DFT results

| Compound | Case | Theory | Remark | Result |
|---|---|---|---|---|
| clean cobalt (0001) versus OH-terminated amorphous HfO₂ (6.7 OH/nm²) | initial uptake of tetrakis(dimethylamido)hafnium after the inhibitor (dimethylamino)trimethylsilane (100 Pa; a layer with a one-molecule gap in each cell wherever it stays), gas-phase precursor at a pressure of 10 Pa | transition-state theory on rev-vdW-DF2//r2SCAN+rVV10 (no better than guessing on published processes) | this method missed its lab check on sticking probabilities; first steps on ideal surfaces, not a film's selectivity; one patch of a glass that a learned potential made; the limits are for a further step that takes 1 s or no time; this approach missed its lab check on selectivity; uptake on Co(0001) may be too high; uptake on HfO2 is rough | lower limit of log10 of the uptake rate on Co(0001) over that on HfO2 (150 °C) -2.1; upper limit of log10 of the uptake rate on Co(0001) over that on HfO2 (150 °C) 3.1 |
| α-cristobalite SiO2(101) with 2.4 OSiMe3 and 2.4 OH per nm² | C atom (in C2HF3O2; bonded to 2 O and C, and to C of the surface) of reacted CF3COOH (turned into C3H4F3O2 (with CH3 from the slab, on Si)), coverage 0.61 per nm² | r2SCAN ΔSCF on r2SCAN+rVV10 geometries | not checked against measurements; one of several forms of this termination; other products may be lower | core-level C 1s binding-energy shift (relative to C bonded to 2 O and C in gaseous CF3COOH) -2.78 eV; initial-state part of the C 1s shift (relative to C bonded to 2 O and C in gaseous CF3COOH) -1.25 eV; final-state (screening) part of the C 1s shift (relative to C bonded to 2 O and C in gaseous CF3COOH) -1.53 eV |